{"formula": "Si dangling bond (backed by three O) with B in place of the Si near the interface of SiO2 on Si(110)", "case": "4.3 Å into the amorphous SiO2 from interface 2", "xc": "DFT (r2SCAN)", "remark": "one site in one model; shallow levels aren't counted", "stable defect charge state q from VBM to CBM of Si [e]": 0.00}
{"formula": "N_2O≡Si dangling bond near the Si(001)/Si4O5N2 interface", "case": "4.1 Å into the amorphous Si4O5N2 from interface 1", "xc": "hybrid DFT (HSE06)", "remark": "one site in one model; shallow levels aren't counted", "stable defect charge state q from VBM to CBM of Si [e]": 0.00}